Simulation summary

crystal	space group	method	pressure dependence of the mean index of refraction d⟨n⟩/dP [10⁻³ per GPa]	largest stress-optical coefficient [per TPa]	maximum M<sub>2</sub> (longitudinal acoustic mode) [10⁻¹⁵ s³/kg]	largest Brillouin scattering figure of merit n⁷p²/ρv [10⁻⁹ m² s/kg]
LiGaH4	Cmcm	r2SCAN+rVV10	45.41	10.72	54.1	683.6